We ran PBEsol on a nanosheet of Se4 Sn1 Ti1 (in-plane strain: +3.2%, biaxial) and found that its calculated band gap is 0.00 eV. When a nanosheet of Sc2 Se1 Te2 (+2.4% in-plane uniaxial strain perpendicular to the shortest lattice vector) is calculated with GLLB-SC, the calculated band gap is 1.37 eV. We ran r2SCAN on NbAg in P4/nmm (-1% biaxial strain in the (001) plane) and found that its calculated band gap is 0.00 eV. We ran PBE+U on Ba2SrHf3O9 in P4/mmm and found that its calculated band gap is 3.62 eV.